At the r2SCAN with HSE06 band edges level, scandium replacing carbon (ScC) in 3C-silicon carbide [F-43m] (remark: a charge may not be stable; this method missed its lab check) shows a most positive stable charge state of 4 e.